DFT results

* Sn2Rh in Cmce, ε_biax = -1% in the (010) plane: HSE12 density of states within about 0.4 eV of the Fermi level 0.261 states/eV per atom, energy relative to the unstrained cell 2.978 meV/atom, mean in-plane stress, positive in tension -2.291 GPa
* Mn9Dy5As7 in P-6: DFT (PBE) energy of formation -0.62 eV per atom
* MnGa4 in Im-3m: DFT-LDA net moment 0.00 μB per atom
* SnSi5C6 in R3, uniaxial [0001] strain of -1%: DFT-LDA mean electron mass 0.38 electron masses